Formula  Space group  System  Theory  Static relative permittivity
MgZnO2  R-3m  -2.4% uniaxial strain along [1-100]  GGA-PBEsol  16.1